With RPBE//rev-vdW-DF2, we obtain for the reaction acac* + HCOOH* → Hacac* + HCOO* on Ru(10-15) (Hacac: acetylacetone (enol), acac: acetylacetonate) (remark: not checked against measurements) a reaction energy relative to isolated adsorbed species, without coadsorbate interactions of -0.68 eV.

Calculations on the bond-breaking step HCOOH* → HCOO* + hydrogen adatom on molybdenum (110) with a preadsorbed CH2CHCH2 density of 2.7 nm⁻² (1.12 nm² cell) with rev-vdW-DF2 (remark: this method missed its lab check on clean surfaces' barriers; the barrier may be too high, as the path starts above the reactants' lowest state; any barrier to entering the layer is left out) yield a transition-state energy referenced to the vapor-phase reactant of -0.77 eV.

Calculations on antipolar orthorhombic (Pbca) Hf0.5Zr0.5O2 with Ge on 9.38% of the cation sites (stress-free, one quasi-random Zr15Hf14Ge3O64 cell) with r2SCAN+rVV10 yield an effective coordination number (ECN) of Ge of 5.3, an average length of bonds to Ge of 1.911 Å, an effective coordination number (ECN) of Hf of 6.8, an average length of bonds to Hf of 2.131 Å, an effective coordination number (ECN) of Zr of 6.7 and an average length of bonds to Zr of 2.144 Å.

With B2GP-PLYP-D3(BJ)//ωB97X-D3(BJ), we obtain for gaseous SnMe3(SiH3) (name: trimethyl(silyl)tin) (remark: not checked against measurements; the ion is at best metastable) an adiabatic electron affinity EA_ad of -0.32 eV and an anion vertical detachment energy of 0.91 eV.

Calculations on the reaction Ir(cyclo[CCH2CH2CHCHCH2CH2CH])(MeCp)* → Ir(MeCp)* + cyclo[CCH2CH2CHCHCH2CH2CH]* on Ir(111) with RPBE//rev-vdW-DF2 (remark: this method puts whole depositions too far uphill) yield a reaction energy relative to isolated adsorbed species, without coadsorbate interactions of -0.41 eV.

With r2SCAN+rVV10, we obtain for the reaction HfCl4 → HfCl3* + Cl* (dissociative adsorption) on clean Cu2O(111) (1.24 nm² cell) (remark: this method missed its lab check on barriers; the reference surface relaxed to a lower form) a transition-state energy relative to the adsorbed state of 0.30 eV, a transition state energy with respect to the isolated reactants of -3.03 eV, an energy barrier of the reverse step of 0.28 eV and an effective energy barrier (largest climb from any state to any later state on the path) of 0.30 eV.

Calculations on (111) cleavage through a layer of substitutional Hf on Al sites in Al in Fm-3m (3.63 Hf per nm² or 1 per 4 primitive cells of the plane, neutral cell, cut between atomic planes 2.30 Å apart) with r2SCAN meta-GGA yield a rigid-body separation energy E_sep at a crack opening of 0.25 Å of 0.156 J/m2, a rigid-body separation energy E_sep at a crack opening of 0.45 Å of 0.421 J/m2, a rigid-body separation energy E_sep at a crack opening of 0.52 Å of 0.522 J/m2, a rigid-body separation energy E_sep at a crack opening of 0.65 Å of 0.710 J/m2, a rigid-body separation energy E_sep at a crack opening of 0.9 Å of 1.037 J/m2 and a rigid-body separation energy E_sep at a crack opening of 1.4 Å of 1.518 J/m2.

Calculations on C_O in MgO (charge +4, C relaxed off the site, like an interstitial beside a vacancy) with GGA-PBEsol yield an interatomic distance from C to each of its 3 nearest O among the neighbours of C and of its original site of 1.46 Å, a C–O bond-stretching force constant k (3 closest O among the neighbours of C and of its original site) of 10.3 eV/Å², an interatomic distance from C to each of its 3 nearest Mg among the neighbours of C and of its original site of 2.13 Å, a C–Mg bond-stretching force constant k (3 closest Mg among the neighbours of C and of its original site) of 7.6 eV/Å², a d(C–Mg) for the 4th closest Mg atom among the neighbours of C and of its initial site of 2.21 Å and a k_stretch(C–Mg) for the 4th closest Mg to C among those adjacent to it or to its initial site of 6.2 eV/Å².

Calculations on C_Si in alpha-quartz SiO2 in P3221 (charge 0, C2 symmetry, atom: the defect's C, with 4 O as neighbours) with r2SCAN meta-GGA yield an on-site force constant along the stiffest axis (all other atoms fixed) of 42.2 eV/Å², an on-site IFC (intermediate axis, other atoms fixed) of 37.8 eV/Å² and an on-site force constant along the softest direction (all other atoms fixed) of 37.6 eV/Å².

With optB88-vdW//r2SCAN+rVV10, we obtain for the reaction [C4H7O2]* + Hf(NMe2)4 → NMe2* + [C4H7O2]Hf(NMe2)3 (Hf(NMe2)4 = tetrakis(dimethylamido)hafnium) at a full inhibitor layer of butanoic acid (bound by nPrCOOH + NH2* → C4H7O2* + NH3; 4.3 per nm²) on amorphous Si3N4, surface groups: 4.3 NH2/nm² + 4.3 NH/nm² (1.16 nm² cell) (remark: not checked against measurements; from a constrained structure, not a true saddle; its edge-sharing tetrahedra may be unusually reactive; one patch of a glass that a learned potential made; the slab has a lower form) a TS energy relative to separated reactants of 3.90 eV and a ΔE‡ (from the adsorbed state) of 4.93 eV.

With PBE0-D3(BJ)/SMD//B3LYP-D4, we obtain for the aqueous cleavage of the Si-N bond of SiF3-NHSiH3 (a cluster model of silicon nitride) by water (helped by NH4⁺) (3 further explicit waters, etchant at 1 mol/L, associative path) (remark: this method missed its lab check; the change with temperature is unreliable; ωB97M-V's Si-N barriers are far below those from measured etch rates) a lg(k/s⁻¹) per bond from Eyring theory at 80 °C and c(etchant) = 1 mol/L of 6.3.

With scalar-relativistic r2SCAN, we obtain for the S–In pair (neutral atoms, isolated) (lowest electronic state found, spin-unrestricted) a difference between the numbers of majority- and minority-spin electrons at 1.3 Å of 1, a difference between the numbers of majority- and minority-spin electrons at 1.4 Å of 1, a difference between the numbers of majority- and minority-spin electrons at 1.5 Å of 1, a difference between the numbers of majority- and minority-spin electrons at 1.6 Å of 1, a difference between the numbers of majority- and minority-spin electrons at 1.8 Å of 1 and a difference between the numbers of majority- and minority-spin electrons at 2 Å of 1.

With transition-state theory on HSE06-D3(BJ)//r2SCAN+rVV10, we obtain for bis(ethylbenzene)molybdenum adsorbed on a full inhibitor layer of acetic acid (bound by AcOH + OH* → C2H3O2* + H2O; 5.4 per nm²) on a-Al2O3 with an OH site density of 7.2 sites/nm² (1.11 nm² cell) (remark: not checked against measurements; one patch of a glass that a learned potential made; the reference layer relaxed to a lower form; the slab has a lower form; with estimated vibrations) an Arrhenius E_a for molecular desorption at 250 °C of 0.68 eV, a log10 k_des (k_des in s⁻¹) for desorption of the intact molecule at 150 °C of 10.4, a log10 k_des (k_des in s⁻¹) for desorption of the intact molecule at 250 °C of 11.9 and a log10 k_des (k_des in s⁻¹) for desorption of the intact molecule at 350 °C of 13.0.

With r2SCAN ΔSCF on r2SCAN+rVV10 geometries, we obtain for a surface Ti atom (bonded to 5 N, and to Cl of the adsorbate; level with the adsorbate-free surface's top heavy atom; one of 4 alike) beside intact adsorbed ZrCl4 on clean TiN(100) (coverage 0.86 per nm²) (remark: its lab check passed, but had no case like this) a Ti 2p3/2 chemical shift referenced to the substrate's own Ti 2p3/2 line of 0.09 eV, an initial-state component of the Ti 2p3/2 binding energy shift with respect to the substrate line of 0.15 eV and a final-state contribution to the Ti 2p3/2 core-level shift relative to the substrate peak of -0.06 eV.

Calculations on intermediate 1 in the scission of the Si-O bond of SiO2 (cluster model Si(OSiH3)2(OCH3)-OSiH3) by HF in an aqueous medium (3 further explicit waters, etchant at 1 mol/L, associative path; at this point: adduct) with ωB97M-V/SMD//B3LYP-D4 yield a WBI of the Si–O bond to the leaving group of 0.49, a charge of the central Si in Knizia's intrinsic atomic orbital scheme of 1.89 e, an IAO charge on the leaving O of -0.96 e and a Si–F Wiberg index for the newly created bond of 0.47.

Calculations on Al(N(CH3)2)3* + TiF4* → Al(N(CH3)2)3F* + TiF3* on the Al-terminated Al3Ti(110) surface with RPBE//rev-vdW-DF2 (remark: only an estimate, as no saddle converged) yield an activation barrier with respect to the separately adsorbed reactants of 1.38 eV.

With r2SCAN-D4/SMD//B3LYP-D4, we obtain for the aqueous-phase H2O2/HCl oxidation of the Si–Si bond in a Si(SiH3)F2-SiH3 cluster representing silicon (3 further explicit waters, etchant at 1 mol/L, its parts already together, multistep oxidation) (remark: this method missed its lab check) a Gibbs energy change ΔG for forming the prereaction complex from the separated reactants at 25 °C of 21.9 kJ/mol, a G_rel of the intermediate (adduct, 25 °C, separated reactants as reference) of 42.3 kJ/mol, a Gibbs free energy change from the separate reactants to transition state 2 (Si–O bond formation, Si–Si and O–O bond rupture, H transfer) at 25 °C of 40.2 kJ/mol and a Gibbs energy ΔG of the post-reactive complex relative to the reactants at infinite separation (25 °C) of -530.8 kJ/mol.

Calculations on breakdown of WO(OH) already adsorbed on tungsten (110) into WO* and OH* with harmonic transition-state theory on optB88-vdW//rev-vdW-DF2 (remark: the same calculation in rev-vdW-DF2 missed its lab check on barriers) yield a log10 k_f(200 °C) in s⁻¹ of 1.2, a log10 k_f(300 °C) in s⁻¹ of 3.2, a log10 k_f(400 °C) in s⁻¹ of 4.7 and a base-10 logarithm of the per-site reverse rate constant in s⁻¹ at 300 °C and unit coverages of 10.1.

Calculations on N2 adsorbed on IrAl(110) exposing both Al and Ir atoms with r2SCAN+rVV10//rev-vdW-DF2 (remark: the same calculation in rev-vdW-DF2 missed its lab check on binding energies) yield a ΔG of adsorption at 200 °C and a pressure of 10 Pa, harmonic adsorbate model of 0.41 eV, a ΔG of adsorption at 300 °C and a pressure of 10 Pa, harmonic adsorbate model of 0.64 eV and a ΔG of adsorption at 400 °C and a pressure of 10 Pa, harmonic adsorbate model of 0.86 eV.

With r2SCAN+rVV10, we obtain for the reaction O-H* + Ru(EtCp)(NC4H4) → O-Ru(NC4H4)* + EtCpH (Ru(EtCp)(NC4H4) = (ethylcyclopentadienyl)(pyrrolyl)ruthenium) on a-Ta2O5 with an OH site density of 4.7 sites/nm² (1.27 nm² cell) (remark: this method missed its lab check on barriers; one patch of a glass that a learned potential made; the slab has a lower form) a ΔE‡ (from the adsorbed state) of 2.21 eV and a TS energy relative to separated reactants of 0.25 eV.

With r2SCAN on r2SCAN+rVV10 geometries, we obtain for a surface Rh atom (bonded to 9 Rh, and to O of the adsorbate; 0.1 Å above the adsorbate-free surface's top heavy atom; one of 6 alike) beside reacted O3 (split into O (on Rh) and O2 (on Rh)) on clean (111) surface of rhodium (coverage 1.01 per nm²) (remark: other products may be lower) a Bader effective charge of rhodium in the ground state of 0.16 e, a Rh Bader charge (core-hole state, incl. hole charge) of 0.03 e and an initial-state ΔBE(Rh 3d5/2) range across like atoms (max − min) of 0.30 eV.

With GGA-PBEsol, we obtain for polar orthorhombic ZrO2 (space group Pca2₁) ((101) film at +2% biaxial strain) (remark: not checked against measurements) a direction-averaged clamped-strain static permittivity of 29.3, an ε_⊥ (static, normal to the film plane, fixed strain) of 26.5, a mean electronic dielectric constant of 5.52, a static dielectric constant along the long a axis at fixed strain of 23.5, a b-axis static k value at fixed strain of 33.6 and an ε_33^S (static, polar axis c) of 30.9.

With transition-state theory on ωB97M-V//r2SCAN+rVV10, we obtain for HfCl4 adsorbed on a full inhibitor layer of hexanethiol (bound by HexSH + OH* → C6H13S* + H2O; 4.2 per nm²), less one molecule per cell, on a-HfO2 with an OH site density of 6.7 sites/nm² (1.19 nm² cell) (remark: not checked against measurements; one patch of a glass that a learned potential made; with estimated vibrations) an Arrhenius E_a for molecular desorption at 250 °C of 2.20 eV, a log10 k_des (k_des in s⁻¹) for desorption of the intact molecule at 150 °C of -8.5, a log10 k_des (k_des in s⁻¹) for desorption of the intact molecule at 250 °C of -3.5 and a log10 k_des (k_des in s⁻¹) for desorption of the intact molecule at 350 °C of -0.1.

With transition-state theory on CCSD(T)//PBE0-D3(BJ), we obtain for the gas-phase reaction HfCl4 + H2S → HfCl3(SH) + HCl (remark: not checked against measurements; the barrier from the reactants' complex may be much higher) a log10 k_eff (s⁻¹) per molecule at 100 Pa co-reactant pressure and 200 °C of -4.8, a log10 k_eff (s⁻¹) per molecule at 100 Pa co-reactant pressure and 300 °C of -3.4 and a log10 k_eff (s⁻¹) per molecule at 100 Pa co-reactant pressure and 400 °C of -2.3.